DFT results

Crystal & Space group & Method & Remark & Result & experiment \\
\hline
Dy2RhHg & Fm-3m & DFT (r2SCAN) & 4f moments left out & net spin moment 0.00 μB/atom & - \\
CdSiP2 & I-42d & DFT (r2SCAN) & - & ε_elec from r2SCAN 9.58 & - \\
P4S10 & R-3 & r²SCAN+D4 & - & heat of formation -0.21 eV atom⁻¹ & P2S5 (P-1): formation enthalpy = -186 kJ/mol \\
cubic Laves phase TiCo₂ & - & DFT (PBE) & - & ρ 7.47 g/cm³; ΔE vs. competing phases 9 meV per atom; energy of cohesion 5.42 eV atom⁻¹; electronic density of states at the Fermi level N(EF) 1.40 per eV per atom & - \\